DFT results

Within r²SCAN, MnFe3Al (space group P21/c) is found to have a calculated density of 6.58 g/cm³, a ΔE vs. competing phases of 66 meV atom⁻¹, an energy of cohesion of 4.25 eV per atom and a D(EF) of 0.56 per eV per atom.